## rhombohedral SrIn₂P₂ (R3̄m)
PET-OMAD-S (machine-learned potential) results
formation energy: -0.61 eV atom⁻¹